At the r2SCAN meta-GGA level, the neutral Rh self-interstitial (Rh_i) in Rh (space group Fm-3m) (calculated in a cell of 27 atoms) shows a near-Fermi-level density of states (DOS, window half-width ≈ 0.4 eV) of 1.278 states/eV per atom.
According to HISS, a Nb-for-In substitution (Nb_In) in B1 AsIn (1 in every 16 substituted) has a near-Fermi-level density of states (DOS, window half-width ≈ 0.4 eV) of 0.355 states/eV per atom.
At the optB86b-vdW level, B2 AlNi (space group Pm-3m) shows a near-Fermi-level density of states (DOS, window half-width ≈ 0.4 eV) of 0.420 states/eV per atom.
At the r2SCAN meta-GGA level, an Au-for-Zn substitution (Au_Zn) in Cu2GeSTe3Zn (space group Cm) (1 in every 4 substituted) shows a near-Fermi-level density of states (DOS, window half-width ≈ 0.4 eV) of 0.249 states/eV per atom.
According to r2SCAN+rVV10+SOC, ZrTiCu (space group P4/nmm) has a near-Fermi-level density of states (DOS, window half-width ≈ 0.4 eV) of 0.710 states/eV per atom.
According to BEEF-vdW, Ag3SnSr2Zn4 (space group P-4m2) has a near-Fermi-level density of states (DOS, window half-width ≈ 0.4 eV) of 0.456 states/eV per atom.
According to DFT (PBEsol), a neutral Hf-on-Ti antisite defect (Hf_Ti) in Hf2N5Ti2V (space group R-3m) (calculated in a cell of 40 atoms) has a near-Fermi-level density of states (DOS, window half-width ≈ 0.4 eV) of 0.417 states/eV per atom.
According to r2SCAN meta-GGA, Ge4La2Pd3Ru (space group P-4m2) has a near-Fermi-level density of states (DOS, window half-width ≈ 0.4 eV) of 0.466 states/eV per atom.
At the v2-sregTM level, a neutral Bi-on-Mo antisite in MoBiO4 (space group Pnc2) (24-atom cell) shows a near-Fermi-level density of states (DOS, window half-width ≈ 0.4 eV) of 0.198 states/eV per atom, a spin polarization ratio near the Fermi energy of 34.36 %, a total spin moment ms of the cell of 0.788 μB and a maximum atom-resolved spin moment of 0.284 μB.
According to SCAN, A15 Cr3Si has a near-Fermi-level density of states (DOS, window half-width ≈ 0.4 eV) of 0.647 states/eV per atom.
According to r2SCAN+SOC, a Pd-for-Ge substitution (Pd_Ge) in GeHf2 (space group I4/mcm) (12.5% Pd doping) has a near-Fermi-level density of states (DOS, window half-width ≈ 0.4 eV) of 0.570 states/eV per atom.
According to vdW-DF-C09, a neutral Sc-on-Sn antisite defect (Sc_Sn) in CNSc3Sn (space group P-3m1) (calculated in a cell of 36 atoms) (remark: doubtful: the average over energy may be far from the value at the Fermi level itself, and can even change the other way) has a near-Fermi-level density of states (DOS, window half-width ≈ 0.4 eV) of 0.425 states/eV per atom.
According to r2SCAN meta-GGA, HfZr3S6 (space group C2/m) has a near-Fermi-level density of states (DOS, window half-width ≈ 0.4 eV) of 0.396 states/eV per atom.
At the optB86b-vdW level, a Tl-for-Al substitution (Tl_Al) (11-fold site) in δ-Al3Pd2 (1 in every 27 substituted) shows a near-Fermi-level density of states (DOS, window half-width ≈ 0.4 eV) of 0.245 states/eV per atom.
According to r2SCAN meta-GGA, La8As4PSe3 (space group R-3m) has a near-Fermi-level density of states (DOS, window half-width ≈ 0.4 eV) of 0.339 states/eV per atom.
According to r2SCAN meta-GGA, a Cl-for-S substitution (Cl_S) in OSU (space group P4/nmm) (1 in every 8 substituted) (remark: doubtful) has a near-Fermi-level density of states (DOS, window half-width ≈ 0.4 eV) of 0.575 states/eV per atom and a spin polarization ratio near the Fermi energy of 95.03 %.
According to r2SCAN meta-GGA, a Hf-for-Pu substitution (Hf_Pu) in CPuRu3 (space group Pm-3m) (14.3% Hf doping) has a near-Fermi-level density of states (DOS, window half-width ≈ 0.4 eV) of 0.585 states/eV per atom, a spin polarization ratio near the Fermi energy of 35.62 %, a total spin moment ms of the cell of 24.16 μB and a maximum atom-resolved spin moment of 4.377 μB.
At the r2SCAN meta-GGA level, a Zn-for-Cu substitution (Zn_Cu) in Ca2CuO3 (space group Immm) (1 in every 5 substituted) shows a near-Fermi-level density of states (DOS, window half-width ≈ 0.4 eV) of 0.128 states/eV per atom.
At the rVV10 level, an O-for-S substitution (O_S) (site 3 of 4) in MoS8Ta2W (space group Imm2) (1 in every 16 substituted) shows a near-Fermi-level density of states (DOS, window half-width ≈ 0.4 eV) of 0.343 states/eV per atom.
According to r2SCAN meta-GGA, a neutral Pd vacancy (V_Pd) in PdRh3 (space group I4/mmm) (calculated in a cell of 32 atoms) has a near-Fermi-level density of states (DOS, window half-width ≈ 0.4 eV) of 1.454 states/eV per atom.
According to PBEsol+U+SOC, CmO2 (space group Fm-3m) (remark: doubtful) has a near-Fermi-level density of states (DOS, window half-width ≈ 0.4 eV) of 0.518 states/eV per atom.
At the GFN1-xTB (tight binding) level, a neutral In-on-As antisite defect (In_As) (next to 2 B) in As3B5InP3 (space group Cm) (calculated in a cell of 36 atoms) (remark: doubtful: it relaxed to a cell whose proportions differ from the given one's by over 8%) shows a near-Fermi-level density of states (DOS, window half-width ≈ 0.4 eV) of 0.232 states/eV per atom.
At the DFT-LDA level, IrO4Ru (space group I4_1md) shows a near-Fermi-level density of states (DOS, window half-width ≈ 0.4 eV) of 0.495 states/eV per atom.
According to HSE06 hybrid DFT, MgPd6Ta (space group P4/mmm) has a near-Fermi-level density of states (DOS, window half-width ≈ 0.4 eV) of 0.269 states/eV per atom.
At the vdW-DF-cx level, a neutral Nb vacancy (next to 1 C and 5 N) in Nb3CN2 (space group Cmc21) (24-atom cell) shows a near-Fermi-level density of states (DOS, window half-width ≈ 0.4 eV) of 0.352 states/eV per atom.
At the HSE06 hybrid DFT level, a Cd-for-Ca substitution (Cd_Ca) in CaCu2Sr2 (space group P4/mbm) (1 in every 6 substituted) shows a near-Fermi-level density of states (DOS, window half-width ≈ 0.4 eV) of 0.544 states/eV per atom.
According to r2SCAN meta-GGA, a neutral Au-on-Mg antisite defect (Au_Mg) (site 1 of 2) in Au12InMg3 (space group P4/mmm) (calculated in a cell of 32 atoms) has a near-Fermi-level density of states (DOS, window half-width ≈ 0.4 eV) of 0.294 states/eV per atom.
At the DFT (PBEsol) level, an Au-for-Ga substitution (Au_Ga) (site 1 of 3) in Al3Ga4InLa2 (space group P-4m2) (1 in every 12 substituted) (remark: doubtful: it relaxed to a cell whose proportions differ from the given one's by over 8%) shows a near-Fermi-level density of states (DOS, window half-width ≈ 0.4 eV) of 0.432 states/eV per atom.
At the r2SCAN meta-GGA level, a Pb-for-Sc substitution (Pb_Sc) (next to 5 Bi and 1 Sb) in Bi3SbSc4 (space group P2/c) (4.17% Pb doping) shows a near-Fermi-level density of states (DOS, window half-width ≈ 0.4 eV) of 0.170 states/eV per atom.
According to MGGAC, a neutral Zn-on-Pt antisite defect (Zn_Pt) in PtZn3 (space group Pm-3m) (calculated in a cell of 32 atoms) has a near-Fermi-level density of states (DOS, window half-width ≈ 0.4 eV) of 0.277 states/eV per atom.
According to DFT-LDA, N3RhSr3 (space group P6_3/m) has a near-Fermi-level density of states (DOS, window half-width ≈ 0.4 eV) of 0.634 states/eV per atom.
According to BEEF-vdW, a Sn-for-Al substitution (Sn_Al) in AlCoY2 (space group P4/mmm) (1 in every 8 substituted) has a near-Fermi-level density of states (DOS, window half-width ≈ 0.4 eV) of 0.559 states/eV per atom, a spin polarization ratio near the Fermi energy of 9.96 %, a total spin moment ms of the cell of 5.81 μB and a maximum atom-resolved spin moment of 1.234 μB.